gaseous TeHI, name: hydridoiodotellurium / ωB97X-D3(BJ) / Hirshfeld charge of the tellurium atom: 0.06 e / Hirshfeld charge of the hydrogen atom: 0.01 e / Hirshfeld charge of the iodine atom: -0.07 e
clean Co(0001) surface, bis(ethylcyclopentadienyl)ruthenium adsorbed on a full inhibitor layer of butanethiol (bound by BuSH → C4H9S* + ½ H2; 6.1 per nm²), cell footprint 1.47 nm² / r2SCAN+rVV10 (remark: not checked against measurements) / E_ads of the molecule (negative = bound): -0.50 eV
4H-SiC (space group P6_3mc, no. 186), titanium-vacancy pair (Ti_Si–V_C), C_h–Si_k site pair, total magnetization 0 μ_B (q = 0) and 1 μ_B (q = -1) / r2SCAN + one-dimensional multiphonon theory with HSE06 coupling (remark: the spin is unsure; a lower electronic state was found; from an extrapolated curve; such values missed their lab check badly, and real capture can be far faster) / electron capture cross-section σn at 300 K via direct multiphonon emission, defect charge q = 0 before capture: 1.1e-18 cm²
unsupported (001) nanosheet comprising 4 cationic layers of t-HfO2 (P42/nmc), Miller indices referred to a 3.6 × 3.6 × 5.2 Å cell, 2 H2O adsorbed per 25 Å² surface cell on each side / one-shot HSE06 on r2SCAN+rVV10 orbitals and geometries (remark: not checked against measurements; the film left that phase as it relaxed, and what it became depends on the search; sensitive to the arrangement of H; the k-mesh can miss a band edge) / mean ionization potential (IP) of the top and bottom surfaces: 7.13 eV / electron affinity averaged over both surfaces: 0.79 eV / calculated band gap (counting any surface states): 6.34 eV